Calculated properties

SrCaSi in Pnma, (100) surface, 8.1 Å film by DFT (LDA) => electron affinity χ 2.19 eV
InAlBAs3 in P3m1, (11-20) surface, 3.9 Å film by DFT-PBE => electron affinity χ 3.94 eV